B3LYP-D4/C-PCM with no outer waters gives the monoanion [CuF4(H2O)2]⁻ in water solution (octahedral, triplet) a minimum Cu–F bond length of 1.889 Å, a longest Cu–F bond length of 1.907 Å and a bond length R(Cu–OH₂) of 2.094 Å.